Compound & Space group & Case & Method & Remark & Ionization potential [eV] \\
\hline
orthorhombic Ag2SO4 & Fddd & (010) surface, ending in 2 O over Ag, from the bulk band edges & r2SCAN meta-GGA & - & 6.37 \\
Ca4N2S & Cmcm & (130) surface, ending in CaS over 2 Ca, from the bulk band edges & r2SCAN meta-GGA & - & 3.21 \\
SnGeO3 & P21/c & (100) surface, ending in O over Ge, from the bulk band edges & r2SCAN+rVV10 & - & 6.07 \\
monoclinic CsCeF$_5$(001) & P2$_1$/c, monoclinic & top layer CsF, then Cs, from the bulk band edges & r2SCAN meta-GGA & - & 8.44 \\
orthorhombic LaPS(101) & Pnma, orthorhombic & top layer La, then LaS, from the bulk band edges & r2SCAN meta-GGA & - & 3.61 \\
CuGaSiSe4 & I-4 & (110) surface, ending in SiSe2 over CuGaSe2, from the bulk band edges & r2SCAN meta-GGA & - & 5.76 \\
orthorhombic La$_3$VO$_6$(110) & Cmc2$_1$, orthorhombic & top layer O, then La, O and V, from the bulk band edges & r2SCAN+U & - & 2.44 \\
weberite-type Y$_3$TaO$_7$(011) & C222$_1$, orthorhombic & top layer 2 O, then O, from the bulk band edges & HSE06 hybrid DFT & - & 7.27 \\
monoclinic Ca$_2$SnO$_2$S$_2$(111) & C2/m, monoclinic & top layer O, then S, from the bulk band edges & r2SCAN meta-GGA & - & 5.42 \\
rhombohedral NiF$_3$(10-11) & R-3, rhombohedral & top layer half a plane of Ni, then F, from the bulk band edges & r2SCAN+U & The electron affinity lies outside the usual range, so it may be wrong & 10.73 \\
YCrWO6 & Pna21 & (100) surface, ending in half a plane of O over half a plane of O, WO, Cr, O, Y, 2 O, 2 O, Y, O, Cr, WO, 2 O, 2 O and WO, from the bulk band edges & r2SCAN+U & - & 7.50 \\
monoclinic TiSe$_3$(10-1) & P2$_1$/m, monoclinic & top layer Se, then 2 Se, from the bulk band edges & HSE06 hybrid DFT & - & 4.99 \\
ilmenite CoMnO$_3$(0001) & - & top layer Co, then 3 O, from the bulk band edges & r2SCAN+U & - & 5.28 \\
rhombohedral GaRhO$_3$(01-12) & R-3, rhombohedral & top layer 2 O, then Ga, from the bulk band edges & HSE06 hybrid DFT & - & 6.38 \\
monoclinic GdO$_2$(001) & C2/m, monoclinic & top layer O, then Gd, from the bulk band edges & r2SCAN meta-GGA & - & 5.69 \\
rhombohedral Bi$_2$SnTe$_4$(10-110) & R-3m, rhombohedral & top layer Te, then Bi, from the bulk band edges & HSE06 hybrid DFT & - & 4.82 \\
monoclinic Ba$_2$SrIrO$_6$(20-1) & C2/m, monoclinic & top layer half a plane of Sr, then BaO$_2$, from the bulk band edges & r2SCAN meta-GGA & - & 2.48 \\
Ag2GeSe2S & Cmc21 & (100) surface, ending in Se over Ag, from the bulk band edges & HSE06 hybrid DFT & - & 5.80 \\
Zn2SiO4-III & Pnma & (100) surface, ending in Zn2O2 over O, from the bulk band edges & r2SCAN meta-GGA & - & 7.08 \\
BaAg2S2 & P-3m1 & (0001) surface, ending in Ag over S, from the bulk band edges & r2SCAN meta-GGA & - & 5.16 \\
monoclinic Cu$_2$CdGeTeSe$_3$(110) & Cm, monoclinic & top layer half a plane of Te, then Cu, from the bulk band edges & HSE06 hybrid DFT & - & 5.63 \\
chalcopyrite MgGeSb$_2$(110) & - & top layer Sb, then MgGe, from the bulk band edges & r2SCAN+rVV10 & - & 4.81 \\
monoclinic Ca$_2$Sn$_3$O$_8$(110) & C2/m, monoclinic & top layer O, then O and Ca, from the bulk band edges & r2SCAN meta-GGA & - & 6.89 \\
triclinic C$_{11}$H$_{11}$NO$_5$Zn(-111) & P-1, triclinic & top layer 3 H, then OH$_3$, from the bulk band edges & HSE06 hybrid DFT & - & 6.94 \\
orthorhombic ordered Cd$_{0.5}$Zn$_{0.5}$S(100) & Pmc2$_1$, orthorhombic & top layer ZnS, then CdS, from the bulk band edges & r2SCAN meta-GGA & - & 6.42 \\
cubic FeRh$_2$S$_4$(111) & Fd-3m, cubic & top layer Fe, then 3 S, from the bulk band edges & HSE06 hybrid DFT & - & 7.20 \\
tetragonal Ag$_2$InAlSe$_4$(110) & I-4, tetragonal & top layer AgAlSe$_2$, then Se, from the bulk band edges & HSE06 hybrid DFT & - & 6.25 \\
Ag2CdZn3Ga2S8 & P1 & (001) surface, ending in AgGaS2 over S, from the bulk band edges & HSE06 hybrid DFT & - & 6.58 \\
FeGaF6 & R-3 & (01-12) surface, ending in half a plane of F over 2 F, FeGa, 2 F and 2 F, from the bulk band edges & HSE06 hybrid DFT & - & 11.84 \\
MgPSeS2 & C2/m & (001) surface, ending in Se over 2 S, from the bulk band edges & HSE06 hybrid DFT & - & 6.92 \\
monoclinic SrCa$_5$O$_6$(111) & C2/m, monoclinic & top layer Ca$_2$O$_2$, then Ca$_2$O$_2$, from the bulk band edges & r2SCAN meta-GGA & - & 4.50 \\
trigonal BiGeTe$_3$(10-12) & P-31m, trigonal & top layer Te, then Te, BiGe, Te and Te, from the bulk band edges & HSE06 hybrid DFT & - & 5.13 \\